- PdAuIn4Sb4 in C222, (010) surface, 5.9 Å film: PBEsol theoretical band gap 0.0 eV